Simulation summary

## Mg2Ag2Ga2SeS5 (P1)
optPBE-vdW results
ΔH_mix relative to MgAgGaSe3 (Cm) and MgAgGaS3 (Cm): -4.432 meV/atom

## Mg2Ag2Ga2Se3S3 (P1)
r²SCAN0 results
ΔH_mix relative to MgAgGaSe3 (Cm) and MgAgGaS3 (Cm): 4.826 meV/atom